First-principles data

non-crystalline As₂Se₃, one HF molecule
functional: transition-state theory on rev-vdW-DF2 on r2SCAN+rVV10 geometries
remark: not checked against measurements; a learned potential made the glass; may hold only below about 10^3 Pa; uncertain by an order of magnitude or more; a real film may be far more permeable; in some cells a lower path may be missing, or the gas only turns or shifts at the saddle
log10 of the permeability in mol/(m s Pa) (dilute gas, 25 °C, median over 5 cells): -19.0

isolated Cr adatom on Cl-passivated Si(111) with one Cl per top-layer Si atom
functional: r2SCAN+rVV10
remark: this method missed its lab check on metal adatoms; one such structure, met by chance
adsorption energy from the free atom, once it has entered or rearranged the surface: -2.508 eV

amorphous In-Ga oxide (In:Ga = 1:1), In atom (with a share of the trapped electrons; neighbours O at 2.10, 2.18, 2.29, 2.35 and 2.39 Å; nearest metal In at 2.79 Å; 2.73 Å from the defect) at interstitial H (charge -1; as a hydroxyl; nearest metals Ga at 2.3 Å, Ga at 2.6 Å, In at 2.6 Å, Ga at 2.7 Å and In at 2.7 Å)
functional: HSE06 on r2SCAN geometries
remark: such values missed their lab check, which had only other elements; a learned potential made the glass; metals trap two of the electrons, and in HSE06 such forms are almost never as stable as charge +1; includes a lasting rearrangement of the glass
quadrupole coupling C_Q of ¹¹⁵In: -364 MHz
field-gradient asymmetry η: 0.42

cleavage of the MoF₅–SiH₃ bond in gas-phase Mo(SiH₃)F₅
functional: CCSD(T)//ωB97X-D3(BJ)
remark: not checked against measurements; some of this molecule's thresholds have a large triples correction
bond dissociation energy at 0 K: 1.00 eV

Ir(111) (clean surface), ordered monolayer of the amine C8H19N (R-NH2 → RNH2*, R = octyl), 4.49 molecules per square nanometre, with 2 in the computational cell
functional: BEEF-vdW on rev-vdW-DF2 geometries
remark: this kind of calculation missed its lab check; such changes were mostly too negative
change in work function on coating: -3.32 eV

ferroelectric orthorhombic HfO₂, F dopant on an O site complexed with an Al dopant on a Hf site, charge +1, spin 1/2, on the O site with 3 Hf at a mean 2.10 Å, about C1 symmetry, nucleus: O with 1 Al at 1.98 Å, 2 Hf at 2.08 to 2.25 Å and 1 O at 2.26 Å, 2.26 Å from the atom with the most spin
functional: DFT-HSE06
remark: a lower, rearranged state exists; the electron may be partly the host's own
isotropic ¹⁷O hyperfine coupling a: -55.9 MHz
axial ¹⁷O hyperfine coupling b (A∥ = a + 2b): -46.8 MHz
quadrupole coupling eQVzz/h of ¹⁷O: -3.61 MHz
field-gradient asymmetry η: 0.19
net spin on the atom (in its Voronoi cell): 0.283 electrons
net s spin on the atom (in its PAW sphere): 0.009 electrons

reaction Ru(chd)(CO)3* → Ru(chd)(CO)2* + CO* on Al-terminated RuAl(100) precovered with 6.2 CH3 per nm², 1.61 nm² cell, chd: 1,3-cyclohexadiene
functional: harmonic transition-state theory on RPBE//rev-vdW-DF2
remark: may be too fast, as any rise to the separated fragments isn't counted
log10 of the reaction probability per collision from the gas (300 °C, if the layer doesn't block it): -46.8

the reaction Cu(P(CH3)3)(acac)* → Cu(acac)* + P(CH3)3* on Al-terminated θ-CuAl2(001) precovered with 5.5 CH3 per nm², 1.83 nm² cell, acac: acetylacetonate
functional: rev-vdW-DF2
remark: this method missed its lab check on clean surfaces' barriers; the saddle has no imaginary mode on a rigid slab; the surface itself rearranges; the layer rearranges into a higher form than its reference, and a lower one may exist; further bonds break past the saddle
energy of the transition state relative to the gas-phase reactant: -1.36 eV

gaseous AsCl2(SMe), name: dichloro(methanethiolato)arsine
functional: binary-encounter-Bethe (BEB) theory on G0W0 levels//ωB97X-D3(BJ)
remark: not checked against measurements
electron energy at the peak of the ionization cross section: 65 eV

amorphous InGaZnO_x (In/Ga/Zn molar ratio 1/3/2), O atom (bonded to 2 Ga and 1 Zn; 3.46 Å from the defect) at interstitial H (charge +1; as a hydroxyl; nearest metals Zn at 2.5 Å, Zn at 2.5 Å, In at 2.6 Å, In at 2.7 Å and In at 2.8 Å)
functional: DFT-r2SCAN
remark: not checked against measurements; a learned potential made the glass; without the cell's charged background, about 0.2 eV higher per unit of positive charge; with the core hole its sign may differ
initial-state O 1s binding-energy shift (relative to its element's mean in the defect-free film): 0.09 eV
initial-state O 1s binding-energy shift (relative to the same atom without the defect): 0.14 eV

pristine am-Al₂O₃ surface, C atom (bonded to 3 H, and to Al of the surface) of intact adsorbed InMe3, surface coverage 0.90 nm⁻²
functional: r2SCAN on r2SCAN+rVV10 geometries
remark: one small patch, and a learned potential made the glass; partly dissociated, with a bond stretched by over 18%; at best metastable, as a reacted form is lower
Bader charge of C (ground state): -0.68 e
Bader charge of C (with the core hole, counting its charge): -1.37 e
adsorbate's gain of Bader electrons with the core hole (which overstates the charge transfer): 0.14

MgZn₇Se₈ (F4̄3m), Hf dopant on a Mg site, chemically ordered alloy, elemental reservoirs (Δμ_i = 0 for all species)
functional: r2SCAN with HSE06 band edges
remark: not checked against measurements
formation energy with Fermi level in mid gap: 1.03 eV
most stable charge with Fermi level in mid gap: 2 e

amorphous InGaZnO₄ (a-InGaZnO₄), O atom (bonded to 1 In and 3 Zn; 2.89 Å from the defect) at interstitial H (charge -1; as H on metal; nearest metals Zn at 1.6 Å, In at 1.9 Å, Zn at 2.5 Å, Ga at 3.5 Å and Ga at 3.5 Å)
functional: LAK on r2SCAN geometries
remark: such values missed their lab check; a learned potential made the glass; usually not the lowest form at this charge
quadrupole coupling C_Q of ¹⁷O: -2.14 MHz

GaN, interstitial H atom complexed with an interstitial F atom, spin magnetic moments of 1 and 0 μB in charge states +1 and 0, respectively, metastable in charge state 0
functional: DD-r2SCAN + one-dimensional multiphonon theory with HSE06 coupling
remark: the same atoms are lower as another defect; from an extrapolated curve; such values missed their lab check badly, and real capture can be far faster
direct multiphonon capture cross-section at 300 K (hole capture at charge 0): 2.5e-20 cm²

nitrogen interstitial in the subsurface region of NbSi₂(101̄2) (Si-terminated), 1.0 N nm⁻², minimum-energy site for 2.15 Å ≤ depth ≤ 4.3 Å
functional: rev-vdW-DF2
height of N above the clean surface's top atoms: -4.41 Å
distance from N to the nearest Si: 1.73 Å
distance from N to the nearest Nb: 2.02 Å
Bader charge of N: -2.05 e

beta-Ga2O3 (C2/m), Se on O's site, on the O site with 3 Ga neighbours at a mean 1.91 Å, net spin 1 μB at charge +3 and 0 μB at charge +2
functional: HISS + one-dimensional multiphonon theory with HSE06 coupling
remark: one charge is never the lowest (negative U); the host also self-traps holes; the repulsion is overstated; such values missed their lab check badly, and real capture can be far faster
direct multiphonon capture cross-section at 300 K (hole capture at charge +2): 1.6e-23 cm²

gaseous AlBr3, name: aluminium tribromide
functional: binary-encounter-Bethe (BEB) theory on G0W0 levels//ωB97X-D3(BJ)
remark: this method missed its lab check
peak total electron-impact ionization cross section: 15.1 Å²

migration of the N atom deeper into ZrSi₂ at its Si-terminated (021) surface, axes c < a < b, the most weakly bound atom of an adsorbed layer of 4.9 N atoms/nm² (3 per cell), with the others left on the surface, from its most stable site up to 2.58 Å deep to that 2.58 to 5.16 Å deep
functional: r2SCAN+rVV10 + harmonic transition-state theory on rescaled rev-vdW-DF2 geometries and vibrations
remark: not checked against measurements; a lower route may have been missed
log10 of the rate constant in s⁻¹ (200 °C): -13.4
log10 of the rate constant in s⁻¹ (300 °C): -8.8
log10 of the rate constant in s⁻¹ (400 °C): -5.5

Al(N(CH3)2)3 adsorbed on Al/Sc-terminated Al3Sc(111) precovered with 7.9 Br per nm², lateral cell area: 2.03 nm²
functional: rev-vdW-DF2
remark: this method missed its lab check on clean surfaces; it binds differently on the clean surface
change in adsorption energy from the clean surface (positive if weaker): 1.31 eV

Al(111) surface, no adsorbates or surface termination groups, reaction WCl4* → WCl3* + Cl* (further dissociation; following WCl5 → WCl4* + Cl*; the grafted W is bonded to four Al of the surface), lateral cell area of 1.10 nm²
functional: RPBE//r2SCAN+rVV10
remark: not checked against measurements; a lower path may exist; the saddle may be that of another motion
activation barrier: 0.37 eV
reverse barrier: 0.01 eV

beta-SiC, Ca dopant on a C site, 1E20 defects/cm3 of charge +2, Ca relaxes away from the ideal site, phonon scattering by carriers not included
functional: HSE06 (partly with r2SCAN force constants) + T-matrix and Boltzmann transport
remark: the same calculation in r2SCAN missed its lab check on dopants that give free carriers; the defect's scattering is probably a little low; from a small supercell, whose images affect the defect strongly
mean phonon-defect scattering rate from the force-constant change alone (2 THz): 0.62 ns⁻¹
mean phonon-defect scattering rate from the force-constant change alone (3 THz): 5.6 ns⁻¹
mean phonon-defect scattering rate from the force-constant change alone (4 THz): 95 ns⁻¹
mean phonon-defect scattering rate from the force-constant change alone (6 THz): 170 ns⁻¹
mean phonon-defect scattering rate from the force-constant change alone (8 THz): 190 ns⁻¹
mean phonon-defect scattering rate from the force-constant change alone (12 THz): 170 ns⁻¹

hydroxylated rutile SnO2(110), with 4.7 terminal OH and 4.7 bridging OH per nm², etch step *Sn + *OH + HCl(g) + H2O(g) → *Sn-Cl + H2O(g) + H2O(g) (HCl turning OH into H2O, with H2O as the proton's relay), 1.29 nm² cell
functional: r2SCAN+rVV10
remark: not checked against measurements; a barrierless path may exist; may be too low, as electrons may enter the slab's coarsely sampled conduction band; sensitive to the slab's thickness
activation barrier (from an intermediate): 0.62 eV

the reaction HfH(cyclo[CCHCHCHCH])(NH)Cl* → HfH(cyclo[CCHCHCHCH])(NH)* + Cl* on Hf/N-terminated HfN(100)
functional: harmonic transition-state theory on RPBE//rev-vdW-DF2
log10 of the forward rate constant in s⁻¹ (200 °C): 11.0
log10 of the forward rate constant in s⁻¹ (300 °C): 11.2
log10 of the forward rate constant in s⁻¹ (400 °C): 11.3
log10 of the backward rate constant in s⁻¹ (300 °C, per site at unit coverages): 7.0

AlP (F-43m) with C on 6.25% of the Al sites (1.5×10²¹ cm⁻³), periodic array of neutral dopants, at the undoped r2SCAN lattice, no spin-orbit coupling
functional: LAK on r2SCAN geometries
remark: not checked against measurements; one dopant per cell can't show mixed charge states
number of free carriers per dopant in the host's bands: 0.00